single Ge adatom on the Ru(0001) surface | RPBE (remark: the same calculation in r2SCAN+rVV10 missed its lab check on barriers) | hopping barrier along the easiest diffusion direction 0.201 eV
single Ir atom adsorbed on a two-monolayer pseudomorphic Ir film on Rh(111) | r2SCAN+rVV10 (remark: not checked against measurements; the program warned about an electronic state; functionals disagree on its spin; the slab's magnetism may be an artefact; the added element's arrangement is assumed) | hopping barrier along the easiest diffusion direction 0.309 eV
single Cu atom adsorbed on the H-passivated Ge(100)-2×1 surface with one H per dimer atom | rev-vdW-DF2 (remark: the same calculation in r2SCAN+rVV10 missed its lab check on barriers; the adatom is metastable, as it's lower once it enters or rearranges the surface) | hopping barrier along the easiest diffusion direction 0.065 eV | activation energy for surface diffusion by hopping, second-lowest-barrier direction 0.337 eV
single Co adatom on the Cu(111) surface alloy with 25 at.% Si in the outermost layer | PBEsol (remark: not checked against measurements; the added element's arrangement is assumed) | hopping barrier along the easiest diffusion direction 0.668 eV | exchange-mechanism migration barrier of the adatom at the surface 0.969 eV
a single Mo adatom on Co(0001) with Ta in a quarter of its top layer | r2SCAN+rVV10 (remark: not checked against measurements; the added element's arrangement is assumed) | hopping barrier along the easiest diffusion direction 0.944 eV | exchange-mechanism migration barrier of the adatom at the surface 1.408 eV
a single W adatom on bare ZrN(100) | rev-vdW-DF2 (remark: the same calculation in r2SCAN+rVV10 missed its lab check on barriers; the program warned about an electronic state) | hopping barrier along the easiest diffusion direction 1.592 eV
single Mn adatom on the Ni(111) surface | RPBE (remark: the same calculation in r2SCAN+rVV10 missed its lab check on barriers) | hopping barrier along the easiest diffusion direction 0.059 eV
single Ti adatom on the Mo(110) surface | r2SCAN+rVV10 (remark: this method missed its lab check on barriers) | hopping barrier along the easiest diffusion direction 0.369 eV
lone tungsten adatom on the graphene surface | PBEsol (remark: the same calculation in r2SCAN+rVV10 missed its lab check on barriers; assumes that the spin changes freely along the path; functionals disagree on its spin) | hopping barrier along the easiest diffusion direction 0.277 eV
isolated Mo adatom on Ir(111) under 3% biaxial compressive strain | RPBE (remark: not checked against measurements) | hopping barrier along the easiest diffusion direction 0.457 eV
single Co atom adsorbed on the bare Ta-terminated θ-TaN(0001) surface | RPBE (remark: the same calculation in r2SCAN+rVV10 missed its lab check on barriers; functionals disagree on its spin) | hopping barrier along the easiest diffusion direction 0.248 eV
F_1 on clean AlN(10-10) | HSE06//r2SCAN+rVV10 (remark: the same calculation in r2SCAN+rVV10 missed its lab check on barriers) | hopping barrier along the easiest diffusion direction 0.821 eV | activation energy for surface diffusion by hopping, second-lowest-barrier direction 3.207 eV
a single W adatom on one layer of pseudomorphic Nb on W(110) | r2SCAN+rVV10 (remark: not checked against measurements; functionals disagree on its spin; the added element's arrangement is assumed) | hopping barrier along the easiest diffusion direction 0.433 eV
Mo_1 on clean InP(110) | rev-vdW-DF2 (remark: the same calculation in r2SCAN+rVV10 missed its lab check on barriers; the adatom is metastable, as it's lower once it enters or rearranges the surface; it may sink or react before it hops; it lies within the top layers, so is no ordinary adatom; assumes that the spin changes freely along the path; functionals disagree on its spin) | hopping barrier along the easiest diffusion direction 1.129 eV | activation energy for surface diffusion by hopping, second-lowest-barrier direction 2.123 eV
individual Re adatom on the (0001) face of rhenium | RPBE (remark: the same calculation in r2SCAN+rVV10 missed its lab check on barriers) | hopping barrier along the easiest diffusion direction 0.490 eV
single Co adatom on the Ta(110) surface | r2SCAN+rVV10 (remark: this method missed its lab check on barriers; functionals disagree on its spin) | hopping barrier along the easiest diffusion direction 0.473 eV